* CdZnSSe in Pmm2, boron replacing zinc (site 2 of 3), 1 in 6: RS-DDH (remark: doubtful: a missing or small moment may come from starting with too little spin, or none) total spin magnetic moment of the cell 0.000 Bohr magnetons, largest local spin magnetic moment μ$_{spin}$ 0.000 Bohr magnetons
* Ge$_{3}$O$_{4}$ in Pbam, (010) slab, 12.5 Å film: HSE06 hybrid DFT calculated smallest valence-to-conduction band gap at the same k-point 2.675 eV
* EuVO$_{4}$, thin film exposing the (001) face, about 11 Å thick, with Se for the outermost O: r2SCAN meta-GGA (remark: doubtful: the cell isn't fully relaxed) largest local spin magnetic moment μ$_{spin}$ 6.434 Bohr magnetons
* Rh$_{5}$Cu in C2/m, (110) slab, 6.8 Å film: DFT (PBEsol) work function 4.74 eV
* Sr$_{2}$PtPd$_{3}$Ga$_{4}$ in P$\bar{4}$m2, neutral palladium vacancy (4-fold site), 30-atom cell: OFR2 DOS near E$_{F}$ (about ±0.4 eV) 0.485 states/eV per atom
* Ni3Ag3Sn2 in R-3m: DFT (PBEsol) ΔE$_{f}$ -0.03 eV atom⁻¹
* Mn$_{2}$Ga$_{5}$ in P4/mbm, (100) slab, 8.7 Å film: r2SCAN+rVV10 (remark: doubtful: it includes the strain energy of another functional's geometry) surface energy σ 1.28 J/m^2
* ScAgSe$_{2}$ in P$\bar{3}$m1, (10$\bar{1}$0) slab, 16.7 Å film: DFT-LDA E$_{vac}$ − E$_{CBM}$ 4.91 eV
* orthorhombic B6Fe2U in Immm, orthorhombic, neutral Fe vacancy (VFe), 27-site supercell, all Δμ = 0 relative to the elemental phases: r2SCAN meta-GGA (remark: doubtful: it includes the strain energy of another functional's geometry) ΔE$_{f}$ 2.16 eV
* Ir$_{2}$O$_{2}$F$_{3}$, thin film exposing the (001) face, about 11 Å thick (on the ordered crystal's own axes), with Br for the outermost F: r2SCAN meta-GGA (remark: doubtful: the cells may be in different spin or electronic states, so their differences needn't come from the stated change) DOS near E$_{F}$ (about ±0.2 eV) 0.325 states/eV per atom
* Ba2NiF6, (0001) film, about 9 Å thick (on the ordered crystal's own axes), with Sr for the outermost Ba: r2SCAN meta-GGA largest local spin magnetic moment μ$_{spin}$ 1.727 Bohr magnetons
* NiAgAl$_{3}$ in R3m, (11$\bar{2}$0) slab, 7.1 Å film: HSE12s work function 4.11 eV
* CdI$_{2}$ in P$\bar{3}$m1, isolated sheet, 1 layer: DFT-LDA ionization potential (IP) 6.55 eV
* ordered CuTe$_{0.25}$Se$_{0.25}$S$_{0.5}$ in P1, No. 1: HSE06 hybrid DFT calculated band gap 0.00 eV
* HfTe$_{3}$ in P2$_{1}$/m, tantalum replacing hafnium, 1 in 8: optB88-vdW (remark: doubtful: it includes the strain energy of another functional's geometry) substitution energy 1.55 eV
* NaGaAs in C2/m: DFT (PBEsol) (remark: doubtful: the gap is so narrow that the bands may be crossed or inverted) calculated band gap 0.09 eV